Simulation summary

| compound | symmetry | case | theory | remark | result | measured |
|---|---|---|---|---|---|---|
| ferroelectric orthorhombic hafnium oxide(100) surface | - | 5.2 Å thick layer | DFT-PBEsol | doubtful: the cells may differ in a second way, such as a distortion that only some of them made, so their differences needn't come from the stated change | valence band maximum below the vacuum level 7.42 eV | - |
| TaNiB2(001) surface | Pnma, orthorhombic | 8.1 Å thick layer | DFT-PBEsol | - | electron work function 4.95 eV | - |
| LuScSi2O7 | C2, monoclinic | Va(O)^× defect (site 3 of 4), 33-atom supercell | DFT (r2SCAN) | - | calculated widest band gap in the vicinity of the Fermi level 4.338 eV; calculated energy separation between the highest filled and lowest empty states 4.338 eV | - |
| In2GaSb3 | P3m1, trigonal | Cd(In) defect (site 1 of 2), 1/8 substitution | DFT-PBE | doubtful: the cell isn't fully relaxed | electronic DOS in a window of about ±0.4 eV centered on the Fermi energy 0.167 states/eV per atom | - |
| Sn2Se3S | - | Ga substituting for Sn (next to 6 Se) in a sheet, 1 in 12 | DFT-PBE | doubtful | net spin magnetisation per cell 1 μB | - |
| Hf4Al2CN | P-3m1, trigonal | Va(N)^× defect, 32-atom cell, chemical potentials of the pure elements | SevenNet-0 (machine-learned potential) | - | defect formation energy 3.87 eV | - |
| In2GaSe3 | - | sheet | DFT-PBEsol | - | calculated electronic band gap 1.64 eV | - |
| Ga4AlP5 | Imm2 | (100) surface, 3.9 Å film | DFT-PBE | - | electron affinity (EA) 3.69 eV | - |
| K2PtCl6-type Rb2WCl6 | - | - | PBEsol+SOC | - | electronic DOS in a window of about ±0.4 eV centered on the Fermi energy 0.669 states/eV per atom | - |
| iron(II) oxide(101) surface | P42/mmc, tetragonal | 7.4 Å thick layer | DFT (r2SCAN) | not the ground state; doubtful | electron work function 4.38 eV | FeO (NaCl type, Fm-3m): work function 3.85 eV |
| ZrWCO | R3m, rhombohedral | Hf(Zr) defect, 1/7 substitution | DFT-PBEsol | - | electronic DOS in a window of about ±0.4 eV centered on the Fermi energy 0.335 states/eV per atom | - |
| FeCo6 | R-3m | (11-20) surface, 6.1 Å film | DFT-PBEsol | - | electronic DOS in a window of about ±0.2 eV centered on the Fermi energy 1.153 states/eV per atom; spin polarization around the Fermi energy -74.15 %; highest spin magnetic moment among all atomic sites 2.900 μB | - |
| Mo4SeS5Te2 | - | freestanding sheet | DFT (LDA) | - | heat of formation -0.79 eV atom⁻¹ | - |
| In3Ga3S3TeSe2 | - | freestanding sheet | LAK | doubtful: it includes the strain energy of another functional's geometry | heat of formation -0.67 eV atom⁻¹ | - |
| ZrHfO4 | I-4m2 | (100) surface, 6.0 Å film | DFT-PBE | - | valence band maximum below the vacuum level 6.45 eV | - |
| SrTiO3 | Cm | under +0.75% of biaxial strain in the (11-20) plane | PBE+U | - | calculated widest band gap in the vicinity of the Fermi level 2.171 eV; calculated energy separation between the highest filled and lowest empty states 2.171 eV | unstrained SrTiO3 (perovskite, Pm-3m): band gap 3.3 eV |
| TiGe2O6 | C2, monoclinic | - | DFT (r2SCAN) | - | me* 1.71 m₀ | - |
| TaNbWSe4S2 | - | Va(S)^× defect (next to 2 Ta and 1 W) in a sheet, 27-atom supercell | DFT-PBEsol | - | z_max − z_min of the atomic positions 3.585 Å; average outward displacement of the defect's nearest neighbors -0.052 Å; largest host-atom relaxation distance 0.123 Å | - |
| indium(III) bromide | C2/m, monoclinic | freestanding sheet, 2 ML | PBE+D3(BJ) | - | average distance from each atom to its closest neighbor 2.710 Å; z_max − z_min of the atomic positions 9.519 Å; average interlayer spacing 6.379 Å | - |
| 1T-titanium diselenide | - | Va(Se)^× defect, 27-atom supercell, Se-rich conditions | PBE+D3(BJ) | - | defect formation energy 2.40 eV | - |
| GeSi5(100) surface | I-4m2, tetragonal | 7.8 Å thick hydrogen-passivated film | DFT-PBE | - | calculated electronic band gap 1.21 eV | - |
| Hf2SeTe3 | P3m1, trigonal | As(Te) defect (site 3 of 3), 1/12 substitution | rVV10 | - | electronic DOS in a window of about ±0.4 eV centered on the Fermi energy 0.367 states/eV per atom | - |
| ferroelectric LiNbO3 | R3c | neutral Nb-on-Li antisite, 40-atom cell, from the pure elements | DFT (r2SCAN) | - | defect formation energy 2.45 eV | - |
| Hf2NbN3 | Immm, orthorhombic | - | rVV10 | - | electronic DOS in a window of about ±0.2 eV centered on the Fermi energy 0.311 states/eV per atom | - |